Computed values

When Mn substituting for Al at the (101)[010] symmetric tilt grain boundary in θ-CuAl₂ (1.08 solute atoms per nm²) is calculated with r2SCAN (remark: not checked against measurements; a lower structure of the clean boundary exists), the most-stable-site segregation energy, bulk CuAl₂ same-site reference, negative when bound is -0.13 eV.